Calculated properties

We ran HSE06, on the structure from r2SCAN, of the electrons alone, at long wavelengths on LiMnO₄Ti (space group C2/c, No. 15) and found that its birefringence is 0.184 and its refractive index is 2.095.
We ran r2SCAN on AlMg₂Mn₃ (space group P6₃/mmc, No. 194) and found that its shear modulus is 51 GPa and its Young's modulus is 120 GPa.
We ran r2SCAN on Fe4Ni (space group Fmmm) and found that its ratio of the second-greatest to the greatest of the three principal plasma energies is 0.99, its share of sunlight that a flat surface absorbs is 36 %, its transmittance of daylight through a film 10 nm thick is 24 %, its plasmonic quality −ε1/ε2 at 633 nm is 0.14, its reflectance at 633 nm is 56 % and its contrast of the reflectance between polarisations at 633 nm is 4 points.
We ran r2SCAN on BaO₆RuTe (space group P312, No. 149) and found that its free path beyond which half of the heat is carried at 300 K by the Boltzmann equation in r2SCAN is 22.8 nm and its share of the heat-carrying phonons' scattering that is by four-phonon collisions at 300 K by the Boltzmann equation in r2SCAN is 5.6 %.